DFT results

Calculations on tetragonal LaIrRhSnP(100) (P4/nmm) (4.1 Å film) with DFT-r2SCAN yield a surface formation energy of 1.07 J/m².
With r2SCAN+SOC, we obtain for monoclinic Cu2HgSiSeTe3(010) (Cm) (8.5 Å film) (remark: doubtful: it includes the strain energy of another functional's geometry) a surface formation energy of 0.42 J/m².
With DFT-r2SCAN, we obtain for tetragonal PdCu2(001) (I4/mmm) (13.4 Å film) a surface formation energy of 1.86 J/m².
Calculations on monoclinic MgCoZn12(110) (C2/m) (11.7 Å film) with DFT (LDA) (remark: doubtful: it includes the strain energy of another functional's geometry) yield a surface formation energy of 1.89 J/m².
Calculations on tetragonal IrPd8(001) (I4/mmm) (5.8 Å film) with DFT-r2SCAN yield a surface formation energy of 1.83 J/m².
Calculations on the (001) surface of Pd8AgZn2 (Immm) (11.9 Å film) with HSEsol (remark: doubtful: it includes the strain energy of another functional's geometry) yield a surface formation energy of 1.70 J/m².
With DFT-PBEsol, we obtain for a (010) slab of monoclinic Ba2SiO4 (barium orthosilicate) (P2_1/m) (5.7 Å film) a surface formation energy of 0.53 J/m².
Calculations on the (10-11) surface of Co2Pd3 (R-3m) (4.6 Å film) with DFT-r2SCAN yield a surface formation energy of 1.84 J/m².
Calculations on monoclinic TiMo2NbC4(010) (C2/m) (6.1 Å film) with r2SCAN+SOC (remark: doubtful: it includes the strain energy of another functional's geometry) yield a surface formation energy of 2.99 J/m².
Calculations on monoclinic Hf5C4N(100) (C2/m) (14.1 Å film) with r2SCAN+D3(BJ) (remark: doubtful: it includes the strain energy of another functional's geometry) yield a surface formation energy of 4.58 J/m².
With HISS, we obtain for tetragonal CuGa2Te4(101) (I-42m) (5.2 Å film) (remark: doubtful: it includes the strain energy of another functional's geometry) a surface formation energy of 0.44 J/m².
Calculations on the (010) surface of Pd4Au3 (Immm) (3.9 Å film) with DFT-PBEsol yield a surface formation energy of 1.71 J/m².